Computed values

Formula  Space group  Functional  Remark  Total (electronic + ionic) dielectric constant (at 0 K)
Sn4Sr5O13  Cmc2_1, orthorhombic  DFT-LDA  not checked against measurements  15.5